Simulation summary

Crystal; Symmetry; Case; Theory; Remark; Result
Si (elemental silicon); -; Se–H complex (Se(Si)–Hᵢ), charge 0, spin 1/2, about C3v symmetry, nucleus: Se with 3 Si at 2.45 Å, part of the defect, 2.45 Å from the atom with the most spin; HSE06; the cell is far too small for this state; "site spin magnetisation (Voronoi-cell integration) 0.043 electrons; s-orbital spin population in the atom's PAW sphere 0.026 electrons; site-projected net spin of p character (PAW sphere) -0.001 electrons; Nd↑ − Nd↓ in the atom's PAW sphere 0.003 electrons"
adsorbed Zr atom on the Si termination of C49 ZrSi₂(130); -; ideal cut, lowest-energy termination; PBEsol; "the same calculation in r2SCAN missed its lab check on pure metals' adatoms; its lowest form is Si vacancy plus Si adatom plus Zr adatom; a lower path may exist; may depend on the cell's size; uses lower magnetic states in which it wasn't relaxed; this ideal face wouldn't be stable in equilibrium"; "migration energy along [001] 0.87 eV; Ea of diffusion ∥ [001], formation energy included, stoichiometric crystal at 300 °C 2.71 eV; ETS − E(unreconstructed defect) for migration along [001] 0.70 eV; migration barrier perpendicular to [001] 2.61 eV; sum of formation and migration energies for diffusion across [001], stoichiometric composition at 300 °C 4.46 eV; diffusion barrier across [001] measured from the lowest-energy metastable state on the pathway 2.23 eV"
hafnon (hafnium(IV) silicate); -; F–N complex (F(O)–N(O)), charge -1, spin 1/2, about Cs symmetry, nucleus: Si with 4 O at 1.64 to 1.68 Å and 1 Si at 2.64 Å, 2.64 Å from the atom with the most spin; PBEsol on HSE06 geometries; "this charge is never the stable one; the isotropic part lacks core polarization"; "²⁹Si Fermi contact term -53.8 MHz; anisotropic ²⁹Si hyperfine constant b (A∥ = a + 2b) -11.2 MHz"
CoSi (cobalt monosilicide); No. 198; isolated [110] nanowire with a diameter of 1.35 nm, made, 84 atoms per repeat, as Co42Si42; RPBE on rescaled r²SCAN geometries; -; "max. site magnetic moment 1.27 Bohr magnetons; algebraically smallest magnetic moment on any atom (largest moment defined as positive) -0.44 Bohr magnetons; summed site magnetic moments Σm_i per 84-atom cell 10.06 Bohr magnetons"
amorphous HfO₂ on an amorphous InGa₃Zn₂O₈ substrate; -; "O atom (bonded to 3 Ga at 1.86 to 1.87 Å; 2.9 Å from the defect's centre; 3.3 Å into the amorphous InGa3Zn2O8 from the interface) at an O vacancy with added F (charge +1; 1.1 Å into the amorphous InGa3Zn2O8 from the interface) in a stack"; PBEsol ΔSCF on HSE06 geometries; "atoms' shifts narrowly missed their lab check; one small model of the interface; includes a wider rearrangement of the stack"; "O 1s core-level shift relative to the same atom in the defect-free structure 0.77 eV; O 1s chemical shift due to initial-state effects, relative to the same atom in the defect-free system 0.55 eV; final-state contribution to the O 1s core-level shift relative to the same atom without the defect 0.22 eV"
surface reaction MoO(OH)Br₂_ads → MoO₂Br₂_ads + H_ads on tetragonal MoSi₂(110) terminated by both Mo and Si atoms; -; -; RPBE//rev-vdW-DF2; this method puts whole depositions too far uphill; reaction energy for separately adsorbed reactants and products 0.02 eV
Pt(001)/P4mm-BaTiO₃(001)/Pt(001) junction in short circuit; -; 17 cation planes thick, ending in TiO2, fcc Pt strained to fit the film, abrupt single-domain model, with Hf in place of all the outermost cations at its top interface, polarized toward the top interface, reached by spontaneous reversal from the opposite polarity, at the interface that the polarization points away from; r²SCAN+rVV10; not checked against measurements; "areal density of contacts between oxygen in the film and platinum in the electrode 12.7 per nm²; shortest O(film)–Pt(electrode) distance 2.11 Å; interatomic distance averaged over O(film)···Pt(electrode) contacts 2.11 Å; areal density of contacts between titanium in the film and platinum in the electrode 25.4 per nm²; shortest Ti(film)–Pt(electrode) distance 2.94 Å; interatomic distance averaged over Ti(film)···Pt(electrode) contacts 2.94 Å"
reaction MoO2Br2(g) + 9/2 N2H4(g) → MoN(s) + Br2(g) + 7 H2(g) + 4 N2(g) + 2 H2O(g); -; -; RPBE//rev-vdW-DF2; this method missed its lab check, putting depositions too far uphill; "reaction energy without zero-point or thermal corrections -0.43 eV; reaction free energy ΔG(T = 200 °C, pi = 1 bar for each gas) -7.24 eV; reaction free energy ΔG(T = 300 °C, pi = 1 bar for each gas) -8.28 eV; reaction free energy ΔG(T = 400 °C, pi = 1 bar for each gas) -9.34 eV"